{"formula": "K2NaAlSb2", "sg": "Ibam", "xc": "r²SCAN+rVV10", "conduction-band density-of-states effective mass [mₑ]": 1.0, "conduction band effective density of states Nc at 300 K [cm⁻³]": 2.5e+19, "spacing of the two lowest CBs [eV]": 0.95, "hole mass [mₑ]": 1.8, "hole DOS mass mdh [mₑ]": 4.5, "VB effective density of states at 300 K [cm⁻³]": 2.4e+20}
{"formula": "NiP2O7", "sg": "P-1", "xc": "r²SCAN+U", "conduction-band density-of-states effective mass [mₑ]": 3.7, "conduction band effective density of states Nc at 300 K [cm⁻³]": 1.8e+20, "ΔE to next CB (same spin) [eV]": 0.02, "hole mass [mₑ]": 5.6, "hole DOS mass mdh [mₑ]": 3.8, "VB effective density of states at 300 K [cm⁻³]": 1.9e+20}
{"formula": "Al4Na3KGe4O16", "sg": "P2_1", "xc": "r2SCAN meta-GGA", "conduction-band density-of-states effective mass [mₑ]": 0.45, "conduction band effective density of states Nc at 300 K [cm⁻³]": 7.6e+18, "spacing of the two lowest CBs [eV]": 1.88, "hole mass [mₑ]": 14, "hole DOS mass mdh [mₑ]": 10, "VB effective density of states at 300 K [cm⁻³]": 8.1e+20}
{"formula": "Na2RbSbF6", "sg": "R3", "xc": "r2SCAN meta-GGA", "conduction-band density-of-states effective mass [mₑ]": 1.0, "conduction band effective density of states Nc at 300 K [cm⁻³]": 2.6e+19, "spacing of the two lowest CBs [eV]": 0.95, "hole mass [mₑ]": 8.9, "hole DOS mass mdh [mₑ]": 21, "VB effective density of states at 300 K [cm⁻³]": 2.4e+21}
{"formula": "BiCa3P", "sg": "P4/mbm", "xc": "r²SCAN+rVV10", "conduction-band density-of-states effective mass [mₑ]": 0.23, "conduction band effective density of states Nc at 300 K [cm⁻³]": 2.8e+18, "spacing of the two lowest CBs [eV]": 0.24, "hole mass [mₑ]": 0.28, "hole DOS mass mdh [mₑ]": 0.44, "VB effective density of states at 300 K [cm⁻³]": 7.4e+18}
{"formula": "CaZrO3 (calcium zirconium oxide)", "sg": "R-3c", "xc": "r2SCAN meta-GGA", "conduction-band density-of-states effective mass [mₑ]": 0.81, "conduction band effective density of states Nc at 300 K [cm⁻³]": 1.8e+19, "spacing of the two lowest CBs [eV]": 0.14, "hole mass [mₑ]": 2.0, "hole DOS mass mdh [mₑ]": 2.1, "VB effective density of states at 300 K [cm⁻³]": 7.5e+19}
{"formula": "Cu2Gd2O2SeS", "sg": "P4mm", "xc": "r2SCAN meta-GGA", "conduction-band density-of-states effective mass [mₑ]": 0.25, "conduction band effective density of states Nc at 300 K [cm⁻³]": 3.1e+18, "ΔE to next CB (same spin) [eV]": 0.30, "energy of the opposite-spin conduction band minimum above the CBM [eV]": 0.11, "hole mass [mₑ]": 0.99, "hole DOS mass mdh [mₑ]": 2.4}
{"formula": "C4H14N2O6S2Zn", "sg": "C2/c", "xc": "r²SCAN+rVV10", "conduction-band density-of-states effective mass [mₑ]": 3.8, "conduction band effective density of states Nc at 300 K [cm⁻³]": 1.9e+20, "spacing of the two lowest CBs [eV]": 0.00, "hole mass [mₑ]": 8.6, "hole DOS mass mdh [mₑ]": 11, "VB effective density of states at 300 K [cm⁻³]": 8.7e+20}